DFT results

According to optB88-vdW, a (11-20) film of BaNiF6 (about 11 Å thick, with Br for the outermost F) has a N(E) within ~0.2 eV of E<sub>F</sub> of 0.456 states/eV per atom, a spin polarization near the Fermi level of -16.21 % and a maximum local spin moment of 1.736 μ_B.
At the GGA-PBEsol level, the (110) surface of HfTiSi4 (F222) (4.2 Å film) shows a N(E) within ~0.2 eV of E<sub>F</sub> of 0.454 states/eV per atom.
According to r2SCAN+SOC, the (110) surface of MgWRh<sub>2</sub> (#123) (10.1-Å-thick slab) has a N(E) within ~0.2 eV of E<sub>F</sub> of 0.583 states/eV per atom.
At the WC level, Y<sub>2</sub>PdGe (#38) shows a N(E) within ~0.2 eV of E<sub>F</sub> of 0.519 states/eV per atom and an average v<sub>F</sub> of 3.284 10⁵ m/s.
At the r2SCAN meta-GGA level, LaRu<sub>2</sub>SiAs (#107) shows a N(E) within ~0.2 eV of E<sub>F</sub> of 0.422 states/eV per atom.
At the BLYP level, a (10-10) film of MgPdGa (about 8 Å thick (on the ordered crystal's own axes), with In for the outermost Ga) shows a N(E) within ~0.2 eV of E<sub>F</sub> of 0.435 states/eV per atom.
According to r2SCAN meta-GGA, V<sub>3</sub>Ru<sub>2</sub>Ga<sub>2</sub> (#166) has a N(E) within ~0.2 eV of E<sub>F</sub> of 0.350 states/eV per atom.
According to GGA-PBEsol, the (10-10) surface of MgScGa (#194) (12.3-Å-thick slab) (remark: doubtful) has a N(E) within ~0.2 eV of E<sub>F</sub> of 0.826 states/eV per atom.
According to rVV10, a 2D form of PdSnSe<sub>4</sub> (#10) (3 ML) has a N(E) within ~0.2 eV of E<sub>F</sub> of 0.220 states/eV per atom.
At the MS-PBEl level, BaMgAuGa<sub>2</sub> (#44) shows a N(E) within ~0.2 eV of E<sub>F</sub> of 0.479 states/eV per atom.
At the GGA-PBEsol level, the (11-20) surface of Hf<sub>3</sub>N (#182) (8.3-Å-thick slab) shows a N(E) within ~0.2 eV of E<sub>F</sub> of 1.094 states/eV per atom.
At the r2SCAN+D3(BJ)+SOC level, the (110) surface of MgZr<sub>4</sub>Cu (#123) (8.8-Å-thick slab) (remark: doubtful: the average over energy may be far from the value at the Fermi level itself, and can even change the other way) shows a N(E) within ~0.2 eV of E<sub>F</sub> of 1.040 states/eV per atom.